a Wulff-shaped particle of cubic P-43m ZrO2, bare, from bulk and surface energies alone by one-shot HSE06 on r2SCAN+rVV10 orbitals and geometries (remark: the same calculation in r2SCAN+rVV10 missed its lab check; rests on films that keep their phase only while their symmetry is held; rough under about 2 nm) -> equivalent sphere diameter below which it is more stable than the monoclinic (P21/c) phase (at that phase's density) 0.73 nm
freestanding anatase (I41/amd) TiO2 (101) slab with 4 cation layers, in-plane lattice relaxed, with areas as cut, bare by PBEsol on r2SCAN+rVV10 geometries (remark: not checked against measurements) -> surface energy γ (mean of both faces) 0.57 J/m2, vacuum-level difference ΔE_vac between the two sides (absolute value) 0.00 eV
gaseous AlClBr, name: bromochloroaluminium by ωB97M-V//ωB97X-D3(BJ) (remark: not checked against measurements) -> IP_vert 8.56 eV, vertical electron affinity (VEA) 1.95 eV, adiabatic electron affinity 2.51 eV, vertical detachment energy of the anion 2.99 eV
one excess Sn atom in hydrogenated a-SiCN at 39 at.% H, charge +2, Fermi level at mid-gap, mean over cells' lowest sites by DD-PBE0 on r2SCAN geometries (remark: not checked against measurements; the glass is a bond-switching model; the glass settled further in some cells) -> formation energy with μ_Sn set to the energy of an isolated Sn atom 0.16 eV
one platinum atom incorporated on the molybdenum sublattice of Mo3Si at 4.1 Å below the silicon-terminated (110) face by r2SCAN+rVV10 on rescaled rev-vdW-DF2 geometries (remark: the same calculation in rev-vdW-DF2 missed its lab check on pure metals) -> Pt-for-Mo substitution energy vs. solid platinum and molybdenum 1.16 eV
bare Ir(111), Mo atom (bonded to 5 Cl, and to 3 Ir of the surface) of intact adsorbed MoCl5, coverage 0.98 per nm² by PBEsol ΔSCF on r2SCAN+rVV10 geometries (remark: not checked against measurements; may be in another magnetic state; less sure for a transition metal in a compound) -> vacuum-referenced Mo 3d5/2 binding-energy shift from Mo bonded to 6 C in gas-phase molybdenum hexacarbonyl (using the adsorbate-free surface's work function) -0.52 eV
gas-phase conversion of ZrF4 to Zr(CH3O)F3 via protonolysis by CH3OH with release of HF by ωB97X-D3(BJ) -> internuclear separation of the reacting Zr–F bond in the first reactant 1.90 Å, Zr-F Mayer BO (reacting bond, reactant 1) 0.92, net charge on the Zr atom in reactant 1 by Hirshfeld partitioning 1.06 e, reacting H-O bond distance in reactant 2 0.96 Å, second-reactant Mayer bond order for the H–O bond that undergoes reaction 0.98
single N atom inserted into amorphous WN, in one cell, at the most stable site, with nearby atoms W 2.00, W 2.09, W 2.17, W 2.23, W 2.33 Å away, without zero-point energy by PBEsol on rescaled r2SCAN geometries (remark: not checked against measurements; a cell of the glass isn't fully settled; a learned potential made the glass) -> incorporation energy per atom at the most stable site (N2 gas reference) -0.88 eV